α-cristobalite SiO2(101) with 4.9 single silanols per nm², reaction O-SiH(NMe2)2* + NH2 → O-Si(NMe2)2* + NH3 (hydrogen abstraction by a radical; following O-H* + SiH(NMe2)3 → O-SiH(NMe2)2* + HNMe2; the grafted Si is bonded to one O of the surface), 1.63 nm² cell | RPBE//r2SCAN+rVV10 (remark: not checked against measurements; depends by tenths of an eV on whether the radical is hydrogen-bonded; depends on whether the radical takes a hydrogen bond) | activation barrier (from the adsorbed state): -0.01 eV | transition-state energy (relative to the separated reactants): -0.23 eV | reverse barrier (from the adsorbed products): 0.81 eV | overall barrier (largest rise from any state to a later one, desorption included): 0.23 eV